Calculated properties

Na4CrSbO6 in C2 was studied in r²SCAN+U, where its distance to the next valence band of its spin equals 0.06 eV. gadolinium gold oxide (Gd<sub>4</sub>Au<sub>2</sub>O<sub>9</sub>) in Pbcn was studied in DFT-r2SCAN, where its distance to the next valence band of its spin equals 0.00 eV. AgCu(NH<sub>3</sub>)<sub>4</sub>(SCN)<sub>3</sub> in C2/m was studied in r²SCAN+rVV10, where its distance to the next valence band of its spin equals 0.15 eV. Within r²SCAN+rVV10, La<sub>7</sub>BBr<sub>12</sub> in R-3 is found to have a distance to the next valence band of its spin of 0.04 eV. Within DFT-r2SCAN, sodium lithium manganese selenide (NaLiMnSe<sub>2</sub>) in P3m1 is found to have a distance to the next valence band of its spin of 0.01 eV. Within r²SCAN+U, MgMn3TiO8 in C2/m is found to have a distance to the next valence band of its spin of 0.31 eV. Within DFT-r2SCAN, strontium chromium protactinium oxide (SrCrPa<sub>2</sub>O<sub>8</sub>) in Cmmm is found to have a distance to the next valence band of its spin of 0.02 eV. lithium silver thorium chloride (Li<sub>2</sub>AgThCl<sub>8</sub>) in P-1 was studied in r²SCAN+rVV10, where its distance to the next valence band of its spin equals 0.27 eV.